Simulation summary

TaW$_5$Au$_2$ (space group P$\bar{4}$m2); PET-OMAD-S (machine-learned potential); transverse speed of sound in a polycrystal 1.907 km/s; elastic Debye temperature 253.8 K